Simulation summary

Formula & Symmetry & Theory & Result \\
\hline
Mg$_2$PH & R-3m & r2SCAN meta-GGA & density of states effective mass for electrons 0.96 m₀; effective DOS N$_c$ (T = 300 K) 2.4e+19 cm^-3; gap to the next-higher conduction band 0.90 eV; effective mass of holes 0.83 m₀; hole DOS effective mass 3.8 m₀; effective valence band density of states (300 K) 1.8e+20 cm^-3 \\
RaEuHfSnO$_6$ & F-43m & r2SCAN meta-GGA & density of states effective mass for electrons 0.21 m₀; effective DOS N$_c$ (T = 300 K) 2.5e+18 cm^-3; energy difference from the first conduction band to the next with the same spin 0.71 eV; exchange splitting between the conduction band minima of the two spin channels 0.16 eV; effective mass of holes 29 m₀; hole DOS effective mass 27 m₀ \\
LaAsOSe$_2$ & P4/nmm & r²SCAN+rVV10 & density of states effective mass for electrons 3.0 m₀; effective DOS N$_c$ (T = 300 K) 1.3e+20 cm^-3; gap to the next-higher conduction band 0.00 eV; effective mass of holes 0.094 m₀; hole DOS effective mass 0.68 m₀; effective valence band density of states (300 K) 1.4e+19 cm^-3 \\
Sn$_2$(BF$_4$)F$_3$ & Pnma & r²SCAN+rVV10 & density of states effective mass for electrons 1.2 m₀; effective DOS N$_c$ (T = 300 K) 3.4e+19 cm^-3; gap to the next-higher conduction band 0.04 eV; effective mass of holes 7.8 m₀; hole DOS effective mass 9.0 m₀; effective valence band density of states (300 K) 6.8e+20 cm^-3 \\
IrTa(PO$_4$)$_3$ & P1 & r2SCAN meta-GGA & density of states effective mass for electrons 8.3 m₀; effective DOS N$_c$ (T = 300 K) 6e+20 cm^-3; energy difference from the first conduction band to the next with the same spin 0.02 eV; exchange splitting between the conduction band minima of the two spin channels 2.27 eV; effective mass of holes 10 m₀; hole DOS effective mass 5.1 m₀ \\
ErAuO$_3$ & P2$_1$/m & r2SCAN meta-GGA & density of states effective mass for electrons 1.8 m₀; effective DOS N$_c$ (T = 300 K) 6.2e+19 cm^-3; gap to the next-higher conduction band 1.36 eV; effective mass of holes 1.6 m₀; hole DOS effective mass 2.1 m₀; effective valence band density of states (300 K) 7.4e+19 cm^-3 \\
Tl$_5$SbS$_4$Cl$_2$ & Amm2 & r²SCAN+rVV10 & density of states effective mass for electrons 0.64 m₀; effective DOS N$_c$ (T = 300 K) 1.3e+19 cm^-3; gap to the next-higher conduction band 0.99 eV; effective mass of holes 0.58 m₀; hole DOS effective mass 0.72 m₀; effective valence band density of states (300 K) 1.5e+19 cm^-3 \\
BaZn$_2$P$_2$ & P-3m1 & r2SCAN meta-GGA & density of states effective mass for electrons 2.1 m₀; effective DOS N$_c$ (T = 300 K) 7.4e+19 cm^-3; gap to the next-higher conduction band 1.18 eV; effective mass of holes 0.40 m₀; hole DOS effective mass 0.80 m₀; effective valence band density of states (300 K) 1.8e+19 cm^-3 \\
RbCuHfSe$_3$ & P2$_1$/m & r²SCAN+rVV10 & density of states effective mass for electrons 1.4 m₀; effective DOS N$_c$ (T = 300 K) 4.2e+19 cm^-3; gap to the next-higher conduction band 0.26 eV; effective mass of holes 0.84 m₀; hole DOS effective mass 1.8 m₀; effective valence band density of states (300 K) 6e+19 cm^-3 \\
Cs2HfTe3 & Cmcm & r²SCAN+rVV10 & density of states effective mass for electrons 1.8 m₀; effective DOS N$_c$ (T = 300 K) 6.1e+19 cm^-3; gap to the next-higher conduction band 0.73 eV; effective mass of holes 0.38 m₀; hole DOS effective mass 1.7 m₀; effective valence band density of states (300 K) 5.5e+19 cm^-3 \\
Na$_4$(BrO$_3$)(ClO$_3$)$_3$ & R3 & r2SCAN meta-GGA & density of states effective mass for electrons 22 m₀; effective DOS N$_c$ (T = 300 K) 2.7e+21 cm^-3; gap to the next-higher conduction band 0.00 eV; effective mass of holes 10 m₀; hole DOS effective mass 20 m₀; effective valence band density of states (300 K) 2.2e+21 cm^-3 \\
dicalcium silicate & C2/c & r2SCAN meta-GGA & density of states effective mass for electrons 0.53 m₀; effective DOS N$_c$ (T = 300 K) 9.5e+18 cm^-3; gap to the next-higher conduction band 1.31 eV; effective mass of holes 4.2 m₀; hole DOS effective mass 7.6 m₀; effective valence band density of states (300 K) 5.3e+20 cm^-3 \\
CaYCuSe$_3$ & P2$_1$/m & r2SCAN meta-GGA & density of states effective mass for electrons 1.2 m₀; effective DOS N$_c$ (T = 300 K) 3.2e+19 cm^-3; gap to the next-higher conduction band 0.50 eV; effective mass of holes 1.1 m₀; hole DOS effective mass 3.6 m₀; effective valence band density of states (300 K) 1.7e+20 cm^-3 \\
Li$_2$V$_2$O$_5$F$_2$ & Cc & r2SCAN meta-GGA & density of states effective mass for electrons 7.1 m₀; effective DOS N$_c$ (T = 300 K) 4.7e+20 cm^-3; gap to the next-higher conduction band 0.00 eV; effective mass of holes 3.0 m₀; hole DOS effective mass 5.1 m₀; effective valence band density of states (300 K) 2.9e+20 cm^-3 \\
C$_{12}$H$_{11}$BrN$_2$O & P-1 & r²SCAN+rVV10 & density of states effective mass for electrons 6.3 m₀; effective DOS N$_c$ (T = 300 K) 4e+20 cm^-3; gap to the next-higher conduction band 0.06 eV; effective mass of holes 5.9 m₀; hole DOS effective mass 6.5 m₀; effective valence band density of states (300 K) 4.2e+20 cm^-3 \\
TlMnIO$_6$ & P312 & r2SCAN meta-GGA & density of states effective mass for electrons 2.2 m₀; effective DOS N$_c$ (T = 300 K) 8.1e+19 cm^-3; energy difference from the first conduction band to the next with the same spin 0.37 eV; effective mass of holes 0.70 m₀; hole DOS effective mass 0.88 m₀; effective valence band density of states (300 K) 2.1e+19 cm^-3 \\
Na$_3$Sc$_2$SbTe$_6$ & C2/m & r²SCAN+rVV10 & density of states effective mass for electrons 2.3 m₀; effective DOS N$_c$ (T = 300 K) 8.7e+19 cm^-3; gap to the next-higher conduction band 0.02 eV; effective mass of holes 0.86 m₀; hole DOS effective mass 3.5 m₀; effective valence band density of states (300 K) 1.6e+20 cm^-3 \\
tetrafluoroethylene & P2$_1$/c & r²SCAN+rVV10 & density of states effective mass for electrons 1.7 m₀; effective DOS N$_c$ (T = 300 K) 5.7e+19 cm^-3; gap to the next-higher conduction band 0.35 eV; effective mass of holes 5.4 m₀; hole DOS effective mass 7.3 m₀; effective valence band density of states (300 K) 5e+20 cm^-3 \\
ZnBeSe$_2$ & Cm & r2SCAN meta-GGA & density of states effective mass for electrons 0.25 m₀; effective DOS N$_c$ (T = 300 K) 3.1e+18 cm^-3; gap to the next-higher conduction band 0.15 eV; effective mass of holes 0.74 m₀; hole DOS effective mass 0.94 m₀; effective valence band density of states (300 K) 2.3e+19 cm^-3 \\
Pt$_2$Sc$_2$O$_7$ & Fd-3m & r2SCAN meta-GGA & density of states effective mass for electrons 1.8 m₀; effective DOS N$_c$ (T = 300 K) 6e+19 cm^-3; gap to the next-higher conduction band 0.00 eV; effective mass of holes 1.9 m₀; hole DOS effective mass 5.8 m₀; effective valence band density of states (300 K) 3.5e+20 cm^-3 \\
IrAsTe & P2$_1$3 & r2SCAN meta-GGA & density of states effective mass for electrons 1.0 m₀; effective DOS N$_c$ (T = 300 K) 2.7e+19 cm^-3; gap to the next-higher conduction band 0.38 eV; effective mass of holes 0.37 m₀; hole DOS effective mass 2.0 m₀; effective valence band density of states (300 K) 7.2e+19 cm^-3 \\
CsDyGeI$_6$ & P312 & r²SCAN+rVV10 & density of states effective mass for electrons 4.6 m₀; effective DOS N$_c$ (T = 300 K) 2.5e+20 cm^-3; gap to the next-higher conduction band 0.09 eV; effective mass of holes 12 m₀; hole DOS effective mass 17 m₀; effective valence band density of states (300 K) 1.7e+21 cm^-3 \\
NaAgSnBr$_6$ & P312 & r²SCAN+rVV10 & density of states effective mass for electrons 0.50 m₀; effective DOS N$_c$ (T = 300 K) 9e+18 cm^-3; gap to the next-higher conduction band 3.24 eV; effective mass of holes 2.3 m₀; hole DOS effective mass 5.6 m₀; effective valence band density of states (300 K) 3.3e+20 cm^-3 \\
MoTeS & R3m & r²SCAN+rVV10 & density of states effective mass for electrons 2.3 m₀; effective DOS N$_c$ (T = 300 K) 8.5e+19 cm^-3; gap to the next-higher conduction band 0.79 eV; effective mass of holes 0.97 m₀; hole DOS effective mass 1.0 m₀; effective valence band density of states (300 K) 2.6e+19 cm^-3 \\
Cu3O2(PO4) & Cmc21 & r2SCAN meta-GGA & density of states effective mass for electrons 12 m₀; effective DOS N$_c$ (T = 300 K) 1.1e+21 cm^-3; energy difference from the first conduction band to the next with the same spin 0.00 eV; effective mass of holes 8.8 m₀; hole DOS effective mass 8.5 m₀; effective valence band density of states (300 K) 6.2e+20 cm^-3 \\
C21H24O11 & P1 & r²SCAN+rVV10 & density of states effective mass for electrons 13 m₀; effective DOS N$_c$ (T = 300 K) 1.2e+21 cm^-3; gap to the next-higher conduction band 1.18 eV; hole DOS effective mass 23 m₀; effective valence band density of states (300 K) 2.8e+21 cm^-3; splitting of the top two valence bands 0.06 eV \\
Tl$_2$BaTa$_2$O$_7$ & I4/mmm & r2SCAN meta-GGA & density of states effective mass for electrons 1.1 m₀; effective DOS N$_c$ (T = 300 K) 3.1e+19 cm^-3; gap to the next-higher conduction band 0.07 eV; effective mass of holes 1.3 m₀; hole DOS effective mass 3.3 m₀; effective valence band density of states (300 K) 1.5e+20 cm^-3 \\
Cs$_2$RbUBr$_8$ & P2/m & r²SCAN+rVV10 & density of states effective mass for electrons 9.0 m₀; effective DOS N$_c$ (T = 300 K) 6.8e+20 cm^-3; energy difference from the first conduction band to the next with the same spin 0.00 eV; exchange splitting between the conduction band minima of the two spin channels 0.40 eV; effective mass of holes 5.1 m₀; hole DOS effective mass 4.8 m₀ \\
YbBiBr6 & R3 & r²SCAN+rVV10 & density of states effective mass for electrons 13 m₀; effective DOS N$_c$ (T = 300 K) 1.1e+21 cm^-3; energy difference from the first conduction band to the next with the same spin 3.65 eV; effective mass of holes 2.3 m₀; hole DOS effective mass 6.2 m₀; effective valence band density of states (300 K) 3.9e+20 cm^-3 \\
Cu2CoFe3(PO4)6 & R3 & r²SCAN+U & density of states effective mass for electrons 7.9 m₀; effective DOS N$_c$ (T = 300 K) 5.5e+20 cm^-3; energy difference from the first conduction band to the next with the same spin 0.00 eV; exchange splitting between the conduction band minima of the two spin channels 0.04 eV; effective mass of holes 3.0 m₀; hole DOS effective mass 4.3 m₀ \\
nickel niobate & P1 & r²SCAN+U & density of states effective mass for electrons 5.2 m₀; effective DOS N$_c$ (T = 300 K) 2.9e+20 cm^-3; energy difference from the first conduction band to the next with the same spin 0.21 eV; exchange splitting between the conduction band minima of the two spin channels 0.00 eV; effective mass of holes 2.0 m₀; hole DOS effective mass 3.8 m₀ \\
LaTiS3 & Pnma & r2SCAN meta-GGA & density of states effective mass for electrons 1.2 m₀; effective DOS N$_c$ (T = 300 K) 3.3e+19 cm^-3; energy difference from the first conduction band to the next with the same spin 0.00 eV; effective mass of holes 8.6 m₀; hole DOS effective mass 6.9 m₀; effective valence band density of states (300 K) 4.5e+20 cm^-3 \\